scheelite-type lutetium orthovanadate (001), terminated by 2 O over LuV, from the bulk band edges / HSE06 / ionization energy: 8.48 eV
SrLa₃MgAlO₈ (100) in Amm2, terminated by half a plane of O over La₂MgO₂, from the bulk band edges / r2SCAN / ionization energy: 5.90 eV
MgInAlF₆ (0001) in P312, terminated by half a plane of In over 3 F, from the bulk band edges / HSE06 / ionization energy: 6.57 eV
huntite-type yttrium gallium borate (112̄3), terminated by half a plane of O over half a plane of Ga, B, 2 O, half a plane of O, O, half a plane of B, Ga, 2 O, 2 O, B (out of BO) and 2 Ga, from the bulk band edges / HSE06 / ionization energy: 8.60 eV
Sr₂GeSe₂S₂ (110) in Ama2, terminated by Se over S, from the bulk band edges / HSE06 / ionization energy: 6.79 eV
CsCl-type barium sulphide (110), terminated by BaS over BaS, from the bulk band edges / r²SCAN+rVV10 / ionization energy: 4.22 eV; vs measured: BaS (cubic, Fm-3m): ionisation energy 4.9 eV (298 K, photoelectric threshold)
hexagonal YGaO₃ (112̄0) in P6₃cm, terminated by O over Ga₃O₅, from the bulk band edges / HSE06 / ionization energy: 7.13 eV
Ba₃Al₂Se₆ (001) in C2/c, terminated by Ba over Se, from the bulk band edges / r²SCAN+rVV10 / ionization energy: 5.15 eV
CaLaAl3O7 in Cmm2, (100) surface, ending in half a plane of O over AlO, from the bulk band edges / HSE06 / ionization energy: 7.32 eV
SnSbBS₄ (101̄) in P2₁, terminated by Sn over S, from the bulk band edges / HSE06 / ionization energy: 5.69 eV
YNbO₂(SeO₃)₂ (010) in Cmce, terminated by half a plane of O over O, from the bulk band edges / r2SCAN / ionization energy: 7.09 eV
Cs₂RbFe(CN)₆ (101̄) in P2₁/c, terminated by N over C, N and N, from the bulk band edges / r2SCAN / ionization energy: 6.81 eV
Mn2GeS4 in Pnma, (010) surface, ending in S over Mn, from the bulk band edges / r2SCAN / ionization energy: 5.67 eV
Ba₅Nb₂O₁₀ (110) in Cmc2₁, terminated by half a plane of Ba₄O₂ over O, from the bulk band edges / HSE06 / ionization energy: 4.27 eV
Ba₄Ir₃TaO₁₂ (101̄4) in R3̄m, terminated by half a plane of Ba₂O₂ over Ir, from the bulk band edges / HSE06 / ionization energy: 3.85 eV
Ba₂H₃Br (101̄0) in P3̄m1, terminated by half a plane of HBr over BaH, from the bulk band edges / HSE06 / ionization energy: 4.74 eV
Al₂GeSe (110) in I4̄2d, terminated by Al₂GeSe over Al₂GeSe, from the bulk band edges / r2SCAN / ionization energy: 5.28 eV
Ge₇Si₉ (100) in Pm, terminated by Ge₂Si₂ over Ge₂Si₂, Ge₂Si₂ and GeSi₃, from the bulk band edges / r2SCAN / ionization energy: 4.80 eV
Sr3GeN3 in R-3, (0001) surface, ending in 3 Sr over Ge, from the bulk band edges / HSE06 / ionization energy: 2.92 eV
In₂Se₅ (112̄) in C2/m, terminated by Se over In, from the bulk band edges / r²SCAN+rVV10 / ionization energy: 5.51 eV
γ-lithium orthothiophosphate (100), terminated by Li over S, from the bulk band edges / r2SCAN / ionization energy: 6.34 eV
Zn₂Si₂AsP₃ (100) in C2, terminated by half a plane of AsP over ZnSi, from the bulk band edges / r2SCAN / ionization energy: 5.73 eV
BaMgSi (100) in Pnma, terminated by Ba over Mg, from the bulk band edges / r2SCAN (remark: The ionisation energy lies outside the usual range, so it may be wrong) / ionization energy: 1.70 eV
AgCuAl₂S₄ (001) in I4̄2m, terminated by Ag (out of AgCu) over 2 S, from the bulk band edges / r2SCAN / ionization energy: 4.51 eV
Ba₂ZnS₃ (101) in Pnma, terminated by Ba over 2 S and BaS, from the bulk band edges / r²SCAN+rVV10 / ionization energy: 3.53 eV
aluminium sulphide (Al₂S₃) in R3̄c, (101̄1) face, terminated by S over Al, S and Al, from the bulk band edges / r2SCAN / ionization energy: 7.24 eV
Ba₃PtS₂ (103) in Immm, terminated by Ba₃PtS₂ over Ba₃PtS₂, from the bulk band edges / HSE06 / ionization energy: 4.47 eV
K3BS3 in P21/c, (100) surface, ending in K over S, from the bulk band edges / r²SCAN+rVV10 / ionization energy: 3.90 eV
LaYO3 in Imma, (120) surface, ending in O over LaYO, from the bulk band edges / HSE06 / ionization energy: 5.45 eV
MgHg₂CdTe₄ (001) in I4̄2m, terminated by half a plane of Hg over 2 Te, from the bulk band edges / HSE06 / ionization energy: 5.53 eV
lanthanum tantalum oxynitride (LaTaON₂) in Fmmm, (110) face, terminated by ON over La₂Ta₂N₂, from the bulk band edges / r2SCAN / ionization energy: 4.70 eV
Hg2P3Cl in C2/c, (11-1) surface, ending in Hg over Cl, from the bulk band edges / r2SCAN / ionization energy: 5.81 eV